Computed values

Crystal	Case	Functional	Remark	Ground-state Bader charge of In [e]	Atoms-in-molecules (AIM) charge on In with the core vacancy present and its charge counted [e]
bare amorphous InGaZnO4	surface In atom (bonded to 4 O, and to N of the adsorbate; 1.0 Å below the adsorbate-free surface's top heavy atom) beside intact adsorbed In(NMe2)3, coverage 0.86 per nm²	r2SCAN on r2SCAN+rVV10 geometries	one small patch, and a learned potential made the glass	1.83	2.24